Computed values

RuNi$_3$Ge$_2$Si$_2$ [Amm2] was studied in DFT (PBEsol), where its atomic volume equals 12.5 Å3/atom.
Within SOGGA, MnMoSe$_3$Te [Pm] is found to have a net spin moment of 0.17 μB per atom.
Within r2SCAN meta-GGA, Hf3Ta2WN6 [P3m1] is found to have an electronic DOS in a window of about ±0.4 eV centered on the Fermi energy of 0.310 states/eV per atom.
TaWAs$_2$ [Imm2] was studied in DFT (PBEsol), where its bulk elastic modulus equals 202 GPa.
Within WC, Ti$_4$AuHgC$_2$ [P-6m2] (remark: doubtful: it includes the strain energy of another functional's geometry) is found to have an enthalpy of formation of -0.68 eV per atom.
Within HSE06 hybrid DFT, WRu$_6$Si$_5$ [Cmmm] is found to have an enthalpy of formation of -0.56 eV per atom.
TaNb3P8 [P1] (+2.4% biaxial strain in the (001) plane) was studied in r2SCAN meta-GGA, where its unit-cell edge length a equals 4.839 Å, its cell length b equals 6.743 Å, its lattice constant c equals 6.743 Å, its density ρ equals 5.923 g/cm^3, its mean nearest-neighbour distance equals 2.477 Å and its shortest Nb–neighbor distance in the first coordination shell equals 2.585 Å.
Within GW (G₀W₀@r2SCAN), BaMgAsF [P4/nmm] is found to have a theoretical bandgap of 2.64 eV.
Ag$_3$AlGa$_2$S$_6$ [P31c] (+2.4% [11-20] uniaxial strain) was studied in DFT (PBEsol), where its average electron effective mass equals 0.34 m_0.
Within OFR2, V$_2$Pd$_3$ [I4/mmm] (+3% [110] uniaxial strain) is found to have an electronic DOS in a window of about ±0.2 eV centered on the Fermi energy of 1.017 states/eV per atom.
HfZr4C4O [I4/mmm] was studied in DFT-LDA, where its electronic DOS in a window of about ±0.2 eV centered on the Fermi energy equals 0.192 states/eV per atom.
calcium oxide was studied in optPBE-vdW, where its bulk elastic modulus equals 108 GPa. Measurements on it find a bulk modulus of 112 GPa (piston displacement).
Hf$_3$Ga$_2$ [P4/mbm] was studied in r2SCAN+SOC, where its atomic volume equals 19.1 Å3/atom.
Bi6S2Te7 [C2/m] was studied in MACE-MPA-0+D3(BJ) (machine-learned potential) (remark: without LO-TO splitting), where its highest Γ-point phonon frequency equals 214 cm⁻¹.
Within r2SCAN meta-GGA, Li$_2$HgSiS$_3$Se [Cc] is found to have an atomic volume of 21.8 Å3/atom.
Within r2SCAN meta-GGA, SrMgPd$_2$Cd [I-4m2] is found to have an atomic volume of 22.3 Å3/atom.